DFT results

r²SCAN+D3 predicts that RbAgCl3 [I4/mmm] has a ΔE_f of -1.35 eV/atom. r²SCAN predicts that Au3Cd3Ga [R3c] (no spin) has a ΔE_f of -0.15 eV/atom. GGA-PBE predicts that LiVBr3 [R-3c] has a ΔE_f of -1.04 eV/atom. r²SCAN gives Ta3As2Te2 [R3m] a ΔE_f of -0.51 eV/atom. GGA-PBE gives ScCo3BeB [P6/mmm] a ΔE_f of -0.43 eV/atom. r²SCAN+U+rVV10 gives MgTiSeCl3 [P21/m] a ΔE_f of -1.83 eV/atom. r²SCAN gives Ba2CrRuO6 [P-3m1] a ΔE_f of -2.41 eV/atom. r²SCAN+rVV10 predicts that Cs3TeI [Pm-3m] has a ΔE_f of -1.20 eV/atom. r²SCAN+rVV10 predicts that Zr3O5(SO4) [P-3] has a ΔE_f of -3.04 eV/atom. r²SCAN+rVV10 gives Ba3AlO [Pm-3m] a ΔE_f of -1.24 eV/atom. r²SCAN+rVV10 gives Rb2NdScSe4 [R-3m] a ΔE_f of -1.90 eV/atom. r²SCAN gives Li3CrO4 [Pmn21] a ΔE_f of -2.21 eV/atom. r²SCAN predicts that Ti3TaP4 [R3m] has a ΔE_f of -1.21 eV/atom. GGA-PBE predicts that CsAuCl2 [R-3m] has a ΔE_f of -1.17 eV/atom. GGA-PBE predicts that ScAs [P63/mmc] has a ΔE_f of -1.30 eV/atom. Measurements on ScAs (NaCl structure, Fm-3m) find a formation enthalpy of -65.2 kcal/mol. r²SCAN+rVV10 predicts that BaMgHgAs2 [P3m1] (no spin) has a ΔE_f of -0.87 eV/atom. r²SCAN+rVV10 predicts that KMoBr4 [P2/c] has a ΔE_f of -1.10 eV/atom. r²SCAN predicts that Ni2Sn [Fd-3m] has a ΔE_f of 0.06 eV/atom. r²SCAN+U predicts that NaFe2F6 [P321] has a ΔE_f of -2.70 eV/atom. r²SCAN+rVV10 gives Li2NiF6 [P42/mnm] a ΔE_f of -2.46 eV/atom. GGA-PBE gives BaCuFeF7 [Imma] a ΔE_f of -2.49 eV/atom. r²SCAN gives CaSO4 [P42nm] a ΔE_f of -2.17 eV/atom. Experimentally, CaSO4 (orthorhombic, Cmcm) has a formation enthalpy of -1434.1 kJ/mol (298 K). r²SCAN+rVV10 gives CsAgTe2 [I4/mmm] a ΔE_f of -0.60 eV/atom. r²SCAN gives Sc6Ni16Si7 [Fm-3m] a ΔE_f of -0.77 eV/atom.